Computed values

compound  space group  system  theory  net moment [μB per atom]
MgCd2Zn2CoO6  Cm  -  DFT-PBEsol  0.26
FeCoNi  P2/m  (001) surface, 12.2 Å film  DFT-PBE  1.69
Ti3Pb  -  (0001) film, about 10 Å thick, with Sn for the outermost Pb  DFT-r2SCAN  0.31
(110) TiWNi$_2$ surface  P4/mmm  3.7 Å film  DFT-PBEsol  0.00
Ta4NbC5  -  (100) film, about 9 Å thick ({211} on the underlying cubic axes), with Ti for the outermost Ta  DFT-PBE  0.05
Li$_2$VAlO$_4$  -  (100) film, about 10 Å thick (on the ordered crystal's own axes), with Co for the outermost V  DFT-PBEsol  0.25
Co  -  (0001) film, about 8 Å thick, with Ni for the outermost Co  DFT-PBEsol  1.16
Fe$_3$NiAsP  Pmn2$_1$  -  DFT-r2SCAN  0.77